DFT results

Compound & Space group & Case & Method & Result & lab value \\
\hline
CrS$_2$ (chromium disulfide) & I-42d & (110) slab, 5.4 Å thick layer & GGA-PBE & net magnetization 0.67 μB/atom & - \\
LiO$_4$I & I4$_1$/a & atomically thin sheet, 2-layer slab & HSE06@PBE & calculated band gap 4.01 eV & - \\
HfTiGe2Te8 & Cm & sheet, 1 layer & HSE & E$_{vac}$ − E$_{CBM}$ 3.99 eV & - \\
skippenite (Bi$_2$Se$_2$Te) & - & - & PBE+D3(BJ) & unit-cell edge length a 4.231 Å; unit-cell parameter c 29.17 Å & a = 4.183, c = 29.137 Å (tetradymite-type) \\